{"formula": "CdMgO6Zn4", "sg": "P3m1, #156", "xc": "SevenNet-0 (machine-learned potential)", "remark": "doubtful: the cell and its end members may not have kept one structure", "mixing energy relative to MgZn2O3 and CdZn2O3 in the P3m1 structure [meV per atom]": 4.766}